Calculated properties

| compound | symmetry | theory | resistivity ρ at 300 K [uOhm cm] |
|---|---|---|---|
| CaSn | Cmcm | DFT (r2SCAN) | 39.3 |
| LiPt2Cu | R-3m | DFT (r2SCAN) | 4.7 |
| SrPtAs | P63/mmc | DFT (r2SCAN) | 48.3 |
| TiWB2 | Amm2 | DFT (PBEsol) | 11.4 |
| CaF | P4/nmm | DFT (PBEsol) | 7.1 |
| Os2VGa | Fm-3m | DFT (PBEsol) | 25.4 |
| Ru2AlSi | Fm-3m | DFT (PBEsol) | 6.7 |
| AlB2-type BaGa2 | - | DFT (PBEsol) | 118.3 |
| Lu3Si3B2H | P-62m | DFT (PBEsol) | 31.1 |
| YNi3Be2 | P6/mmm | DFT (r2SCAN) | 11.8 |
| ThBeGe | P63/mmc | DFT (PBEsol) | 11.7 |
| RhIrAl2 | Fm-3m | DFT (r2SCAN) | 5.1 |
| Sc2RhPd | Fm-3m | DFT (PBEsol) | 7.7 |
| MgTi2C | P63/mmc | DFT (PBEsol) | 24.7 |
| LuRh2In | Fm-3m | DFT (r2SCAN) | 10.7 |
| ordered Mg0.5Zn0.5Pd | P4/mmm | DFT (PBEsol) | 4.7 |
| TiNbGaC | P63mc | DFT (PBEsol) | 21.4 |
| Sc3CoC4 | Immm | DFT (PBEsol) | 41.0 |
| ScTa2C3 | P-3m1 | DFT (PBEsol) | 20.4 |
| Mg2InN | P63/mmc | DFT (r2SCAN) | 41.6 |
| MgTi4C2S | P-6m2 | DFT (r2SCAN) | 24.8 |
| LaNi2Al5 | Immm | DFT (r2SCAN) | 11.4 |
| CoNiSi4 | P4/mmm | DFT (PBEsol) | 6.9 |
| LaNiPdAl5 | Imm2 | DFT (r2SCAN) | 13.2 |
| Hf2SiAsTe2 | P-4m2 | DFT (r2SCAN) | 16.6 |
| ε-HfH2 | I4/mmm | DFT (PBEsol) | 11.9 |
| HfAu | P4/nmm | DFT (PBEsol) | 15.3 |
| CaHo3Ni4B16 | I4mm | DFT (r2SCAN) | 38.2 |
| Li2PdP | R3m | DFT (r2SCAN) | 21.9 |
| Hf2GeTeSe | R3m | DFT (r2SCAN) | 27.6 |
| ε-Ti2N | P42/mnm | DFT (PBEsol) | 20.4 |
| SrAg2Ge2 | I4/mmm | DFT (PBEsol) | 11.9 |